Simulation summary

| compound | symmetry | case | theory | ionization potential [eV] |
|---|---|---|---|---|
| PbZrF$_{6}$ | C2/m | (021)-oriented surface | r²SCAN | 8.46 |
| Ba$_{5}$SrO$_{6}$ | C2/m | (131)-oriented surface | GGA-PBEsol | 3.14 |